Simulation summary

compound, symmetry, system, functional, remark, result
TaIrSi, P2₁/m, "Zn_Si defect (next to 5 Ir and 4 Ta), substituted fraction x = 1/12", HSE06, -, density of states within about 0.4 eV of the Fermi energy 0.300 states/eV per atom
Be₂HgZnS₄, Cm, "V_Hg⁰ defect, periodic cell with 32 atoms", M11-L, -, calculated largest eigenvalue gap in the neighborhood of the Fermi level 2.265 eV; calculated energy gap between occupied and unoccupied states 0.000 eV
FeIr₅, Cm, "(010)-oriented surface, 5.4 Å thick film", HSE06, -, calculated band gap 0.00 eV
MgZnLa₂Sn₂, Immm, -, r2SCAN, -, theoretical density 6.053 g/cm^3; mean nearest-neighbour distance 3.123 angstrom; average distance d_avg from Mg to the 12 nearest atoms 3.241 angstrom; average distance d_avg from Zn to the 12 nearest atoms 3.240 angstrom
Ni₂FeTaO₆, R3, "S_O defect (site 1 of 2), substituted fraction x = 1/24", r2SCAN, -, cell spin magnetic moment 20 μ_B; largest local magnetic moment (spin contribution) 3.954 μ_B
Ta₂Pd₄Ag₃, C2/m, -, PBEsol, -, theoretical density 13.19 g/cm^3; mean nearest-neighbour distance 2.738 angstrom; length of lattice vector a 8.706 angstrom; lattice parameter b 3.915 angstrom; lattice constant c 8.533 angstrom; interaxial angle β in the conventional cell 105.9 °
VRh5, Cmmm, "(010) surface, 22.5 Å film", HSE06, doubtful: it includes the strain energy of another functional's geometry, γ_surf 2.31 J m⁻²
ZrSnO4, Pmma, -, r2SCAN+rVV10, doubtful: it includes the strain energy of another functional's geometry, formation energy from the elements -2.84 eV per atom
Bi₄Sb₂S₂Te₇, -, "Cd_Bi defect (site 2 of 4) in a sheet, dopant: Cd, 12.5%", TM, doubtful, work function φ 5.32 eV
Sc₂GeS, R-3m, -, HSE06, -, calculated band gap 0.00 eV
PbSn₃Se₄, Pm, -, GLLB-SC, -, electron band mass 0.22 m_0
Ta₄Ga₂C, Pbam, "(100)-oriented surface, 3.6 Å thick film", HSE06, doubtful: it includes the strain energy of another functional's geometry, γ_surf 2.53 J m⁻²
SrNi₂V₂O₈, R-3, "S_O defect (4-fold site), substituted fraction x = 1/32", r2SCANh, -, calculated largest eigenvalue gap in the neighborhood of the Fermi level 3.479 eV; calculated energy gap between occupied and unoccupied states 3.479 eV; cell spin magnetic moment 0.000 μ_B; largest local magnetic moment (spin contribution) 1.706 μ_B
Sr₂GaSiN, P2₁/m, -, PET-OMat-S (machine-learned potential), -, Debye temperature derived from elastic moduli 327.6 K
Hf₂Nb₂VC₅, R-3m, "Ta_Nb defect, substituted fraction x = 1/8", BEEF-vdW, "doubtful: the cells may differ in a second way, such as a distortion that only some of them made, so their differences needn't come from the stated change", density of states within about 0.4 eV of the Fermi energy 0.292 states/eV per atom
Sr₃MgIn, Cmcm, "(001)-oriented surface, 8.7 Å thick film", HSE06, -, calculated band gap 0.00 eV